At the r²SCAN with half a core hole level, an O atom (neighbours In at 2.05 Å (which has 5 O), Zn at 2.09 Å (5 O), In at 2.11 Å (5 O), In at 2.45 Å (6 O)) in amorphous InGaZnO4 (cooled at 270 K/ps) (defect-free, quenched sample 6, 1 eV broadening, energy scale calibrated to ZnO's measured peak) (remark: not checked against measurements; a learned potential made the glass) shows a σ$_{peak}$ (O K-edge absorption, 1st of 3 peaks) of 0.85 Mb, an O K-edge XAS peak cross-section (peak 2 of 3) of 0.95 Mb and an O K-edge NEXAFS cross section at the 3rd of 3 maxima of 0.99 Mb.